Simulation summary

crystal & space group & case & method & remark & result \\
\hline
tellurium & No. 221 & -3.6% biaxial strain in the (001) plane & DFT (PBEsol) & doubtful & density of states at the Fermi level 0.532 states/eV per atom; mean Fermi velocity 15.70 10⁵ m/s; energy relative to the unstrained cell 32.08 meV/atom \\
Mg$_{2}$LiPd$_{3}$In$_{2}$ & No. 115 & - & DFT (PBEsol) & - & density of states at the Fermi level 0.337 states/eV per atom \\
Cd$_{3}$S$_{2}$Se & No. 164 & +0.5% biaxial strain in the (10-10) plane & PBEsol+SOC & - & density of states at the Fermi level 0.095 states/eV per atom \\
PtPdCo$_{2}$Si$_{4}$ & No. 6 & -3% uniaxial strain along [010] & LAK & - & density of states at the Fermi level 0.266 states/eV per atom \\
Ta & Fm-3m & - & DFT (PBEsol) & - & density of states at the Fermi level 1.173 states/eV per atom; mean Fermi velocity 5.903 10⁵ m/s \\
titanium digermanide & No. 71 & on the lattice of TiSi2 & DFT (PBEsol) & - & density of states at the Fermi level 0.478 states/eV per atom; mean Fermi velocity 6.335 10⁵ m/s \\
Mg$_{3}$Au & No. 194 & - & PW91 & doubtful: the k-mesh, or the interpolation on it, may be too coarse & density of states at the Fermi level 0.265 states/eV per atom \\
body-centered cubic niobium & - & - & LDA (VWN) & - & density of states at the Fermi level 1.496 states/eV per atom; mean Fermi velocity 5.928 10⁵ m/s \\
AgAl & No. 59 & +1.2% biaxial strain in the (010) plane & DFT (PBE) & - & density of states at the Fermi level 0.243 states/eV per atom; energy relative to the unstrained cell 1.315 meV/atom; mean in-plane stress, positive in tension 0.963 GPa \\
NiIrZnSi & No. 216 & at 6 GPa & PBE+SOC & - & density of states at the Fermi level 0.524 states/eV per atom; mean Fermi velocity 5.845 10⁵ m/s \\
LiAg$_{3}$ & No. 194 & +3% biaxial strain in the (0001) plane & MS2 & - & density of states at the Fermi level 0.299 states/eV per atom \\
PdPtGeSi & No. 6 & at 10 GPa & DFT (r2SCAN) & - & density of states at the Fermi level 0.227 states/eV per atom \\
MgCoNi$_{2}$C & No. 123 & +3% shear strain between [100] and [001] & DFT (r2SCAN) & - & density of states at the Fermi level 0.639 states/eV per atom; energy relative to the unstrained cell 2.524 meV/atom; shear stress 2.432 GPa \\
fcc hafnium & - & - & DFT (PBE) & - & density of states at the Fermi level 1.480 states/eV per atom; mean Fermi velocity 4.470 10⁵ m/s \\
titanium diselenide & No. 137 & at 4 GPa & DFT (PBE) & - & density of states at the Fermi level 0.099 states/eV per atom \\
Rb2HgBiF6 & Fm-3m & - & optB88-vdW & - & density of states at the Fermi level 0.337 states/eV per atom \\
K$_{2}$CoSe$_{2}$ & No. 72 & - & DFT (PBEsol) & not the ground state & density of states at the Fermi level 0.814 states/eV per atom; spin polarisation near the Fermi level -99.47 %; largest spin moment on one atom 2.137 μB \\
CaZrC4 & P-1 & +1.2% biaxial strain in the (001) plane & DFT (PBE) & - & density of states at the Fermi level 0.261 states/eV per atom; energy relative to the unstrained cell 1.530 meV/atom; mean in-plane stress, positive in tension 1.443 GPa \\
NbSiC$_{2}$ & No. 186 & at 8 GPa & DFT (r2SCAN) & - & density of states at the Fermi level 0.380 states/eV per atom \\
Pb$_{2}$BiVO$_{6}$ & No. 123 & at 3 GPa & rev-vdW-DF2 & not the ground state; doubtful & density of states at the Fermi level 0.143 states/eV per atom \\
WNbS$_{2}$Se$_{2}$ & No. 156 & - & TPSS & - & density of states at the Fermi level 0.484 states/eV per atom \\
AuAg & P-6m2 & - & revPBE & - & density of states at the Fermi level 0.289 states/eV per atom; mean Fermi velocity 13.15 10⁵ m/s \\
La$_{2}$FeAlO$_{6}$ & No. 123 & - & DFT (PBE) & - & density of states at the Fermi level 0.227 states/eV per atom; spin polarisation near the Fermi level -55.02 %; largest spin moment on one atom 2.139 μB \\
LuNbC2 & R-3m & on the lattice of ScNbC2 & DFT (r2SCAN) & - & density of states at the Fermi level 0.137 states/eV per atom \\